compound & system & functional & remark & lower limit of log10(uptake rate on TiN(100) / uptake rate on Si$_{3}$N$_{4}$) at 150 °C & lower limit of log10(uptake rate on TiN(100) / uptake rate on Si$_{3}$N$_{4}$) at 250 °C & lower limit of log10(uptake rate on TiN(100) / uptake rate on Si$_{3}$N$_{4}$) at 350 °C & upper limit of lg(R_TiN(100)/R_Si$_{3}$N$_{4}$) at T = 150 °C & upper limit of lg(R_TiN(100)/R_Si$_{3}$N$_{4}$) at T = 250 °C & upper limit of lg(R_TiN(100)/R_Si$_{3}$N$_{4}$) at T = 350 °C \\
\hline
bare TiN(100) versus amorphous Si3N4 with 4.3 NH2 and 4.3 NH per nm² & initial uptake of RuO4 after the inhibitor isopropanol (100 Pa; a full layer wherever it stays), precursor at 10 Pa & transition-state theory on r²SCAN+rVV10 (no better than guessing on published processes) & this method missed its lab check on sticking probabilities; first steps on ideal surfaces, not a film's selectivity; one patch of a glass that a learned potential made; the limits are for a further step that takes 1 s or no time; the slab has a lower form; this approach missed its lab check on selectivity; uptake on Si3N4 is rough; uptake on TiN(100) is rough & 7.5 & 6.9 & 6.4 & 10.4 & 9.2 & 8.4 \\